Calculated properties

Crystal	Symmetry	Case	Theory	Remark	Result
Bi4Ti3O12	Pc	-	r²SCAN	signs depend on the cell's orientation	piezoelectric strain constant d11 -19.6 pC/N; piezoelectric strain constant d12 12.4 pC/N; piezoelectric strain constant d13 11.9 pC/N; piezoelectric strain constant d15 -7.9 pC/N; piezoelectric strain constant d24 -120 pC/N; piezoelectric strain constant d26 14.5 pC/N
orthorhombic Li₂PtH₂	Immm, #71	-	r²SCAN	-	N(E_F) with SOC 0.07 per eV per atom; cohesive energy per atom with spin-orbit coupling (SOC) 3.13 eV per atom
CuZn2(AsO4)2	P-1	at 600 K	r²SCAN	-	lattice thermal conductivity 2.9 W/mK; lattice thermal conductivity κ_pure of isotopically pure material 2.9 W/mK; lattice thermal conductivity at a grain size of 100 nm 2.4 W/mK; phonon thermal diffusivity 0.93 mm²/s; C_V per unit volume 3.15 MJ/(m³ K); heat-capacity-weighted anharmonic linewidth (% of frequency) 4.5
orthorhombic KLi₂As	Pmmn, #59	-	r²SCAN	-	wavenumber of the highest-lying longitudinal polar phonon 455 cm-1
Sr4MgSi2N6	Fddd	electrons	r²SCAN + SOC	-	S at carrier concentration 1e+18 cm⁻³ and T = 900 K -553 uV/K; S at carrier concentration 1e+19 cm⁻³ and T = 900 K -358 uV/K; S at carrier concentration 1e+20 cm⁻³ and T = 900 K -192 uV/K; S at carrier concentration 1e+21 cm⁻³ and T = 900 K -92 uV/K
wurtzite-stannite copper zinc silicon selenide	-	-	r²SCAN	-	rms displacement of Cu along the a axis at 298 K 0.128 Å; root mean square displacement (RMSD) of Cu along the crystallographic b axis at 298 K 0.129 Å; rms thermal displacement of Cu atoms parallel to c at 298 K 0.119 Å; rms displacement of Zn along the a axis at 298 K 0.117 Å; root mean square displacement (RMSD) of Zn along the crystallographic b axis at 298 K 0.115 Å; rms thermal displacement of Zn atoms parallel to c at 298 K 0.111 Å
Ag2MgP2S6	C2/c	-	r²SCAN	without LO-TO splitting	highest-frequency Γ mode without LO–TO splitting 556 cm-1
Ca3VN3	Cmcm	-	r²SCAN	without LO-TO splitting	highest-frequency Γ mode without LO–TO splitting 777 cm-1
monoclinic SrSn(PO₄)₂	C2/c, #15	-	r²SCAN	-	Frohlich constant for electrons 3.15; stabilisation energy of the electron polaron 182 meV; polaron-renormalized electron effective mass 1.3 m_0; Frohlich coupling strength for holes 6.05; mean LO phonon frequency ω_LO 55 meV
cubic Ba₃Zn₅In₂O₁₁	F-43m, #216	holes	r²SCAN + SOC	The holes are so heavy that they may hop rather than move in bands, which the calculation assumes	highest power factor normalised by the relaxation time at 300 K 14 ×10¹⁰ W/(m K² s); highest power factor normalised by the relaxation time at 600 K 18 ×10¹⁰ W/(m K² s); highest power factor normalised by the relaxation time at 900 K 21 ×10¹⁰ W/(m K² s)
trigonal NaLiNb₂O₄	P-3m1, #164	at 600 K	r²SCAN	-	lattice contribution to the thermal conductivity along a within one grain of size 100 nm 10 W/mK; b-axis lattice thermal conductivity of a single 100 nm grain 10 W/mK; single-grain lattice thermal conductivity κ_l (c axis, 100 nm grain) 1.9 W/mK
triclinic InGa₇O₁₂	P-1, #2	-	HSE06	-	optical dielectric constant 3.62; refr. index 1.90; birefringence δ 0.044; below-bandgap Fresnel reflectance 0.097; α_el 24.3 Å³ per formula unit
rhombohedral ordered CdTe₀.₈S₀.₂	R3m, #160	-	r²SCAN and r²SCAN+rVV10	signs depend on the cell's orientation	linear electro-optic coefficient r33 6.13 pm/V; linear electro-optic coefficient r22 -3.60 pm/V; linear electro-optic coefficient r13 -1.59 pm/V; linear electro-optic coefficient r51 -1.50 pm/V
skutterudite Sn₃Ir₂Se₃	R-3, #148	at 300 K	r²SCAN	-	size of cubic forces relative to harmonic forces in per cent for classical thermal motion 14; four-phonon scattering as a percentage of all scattering of heat-carrying phonons 2; off-diagonal contribution to lattice thermal conductivity in percent 2
trigonal BiGaTeO₆	P312, #149	electrons	HSE06 + SOC	-	highest power factor normalised by the relaxation time at 300 K with a Seebeck coefficient of magnitude no less than 100 microvolts per K 4.8 ×10¹⁰ W/(m K² s)
trigonal InGeAsS	P3m1, #156	-	HSE06	-	optical dielectric constant 8.71; refr. index 2.95; birefringence δ 0.381; below-bandgap Fresnel reflectance 0.244; α_el 17.3 Å³ per formula unit
Heusler Ru₂TiSi	-	-	r²SCAN + SOC	The undoped crystal's own electrons and holes change the coefficient by 10 μV/K or more up to 10¹⁹ per cm³ at 300 K, up to 10¹⁹ at 600 K and up to 10²⁰ at 900 K, and the second set's often at heavier doping and lower temperature too. Those values hang on the gap, and on giving electrons and holes the same relaxation time. HSE06 gives these bands a gap of 0.71 eV	intrinsic S at T = 300 K (DOS scattering model) 150 uV/K; intrinsic S at T = 600 K (DOS scattering model) 106 uV/K; intrinsic S at T = 900 K (DOS scattering model) 94 uV/K
orthorhombic Sr₂FeScO₅	Cmc2₁, #36	-	r²SCAN+U and HSE06	-	elastic modulus c44 64.5 GPa; elastic modulus c55 56.3 GPa; elastic modulus c66 73.4 GPa
rhombohedral antimony selenide (Sb₂Se₃)	R-3c, #167	-	HSE06 + SOC	-	equilibrium electron-hole pair density of the undoped crystal at 300 K 2.9e+16 per cm³; equilibrium electron-hole pair density of the undoped crystal at 600 K 1.8e+18 per cm³; equilibrium electron-hole pair density of the undoped crystal at 900 K 9.7e+18 per cm³
tetragonal AgMgAsO₄	I-4, #82	-	r²SCAN	-	wavenumber of the highest-lying longitudinal polar phonon 892 cm-1
rhombohedral ZnAlAsS	R3m, #160	at 300 K	r²SCAN	-	lattice contribution to the thermal conductivity along a within one grain of size 100 nm 8.1 W/mK; b-axis lattice thermal conductivity of a single 100 nm grain 8.1 W/mK; single-grain lattice thermal conductivity κ_l (c axis, 100 nm grain) 6.7 W/mK
monoclinic AgRh(SO₄)₂	C2/m, #12	-	r²SCAN	-	energy above the convex hull 0.0 meV atom⁻¹; E_coh 4.23 eV per atom; crystal density 4.48 g/cm³
orthorhombic LiNdP₄N₈	Pnma, #62	-	r²SCAN	-	root-mean-square displacement of Li along one axis at 298 K 0.095 Å; root-mean-square displacement of Nd along one axis at 298 K 0.068 Å; root-mean-square displacement of P along one axis at 298 K 0.052 Å; root-mean-square displacement of N along one axis at 298 K 0.069 Å
monoclinic magnesium hydrogen selenite (Mg(HSeO₃)₂)	P2₁/c, #14	-	r²SCAN	-	root-mean-square displacement of Mg along one axis at 0 K 0.053 Å; root-mean-square displacement of H along one axis at 0 K 0.125 Å; root-mean-square displacement of Se along one axis at 0 K 0.042 Å; root-mean-square displacement of O along one axis at 0 K 0.065 Å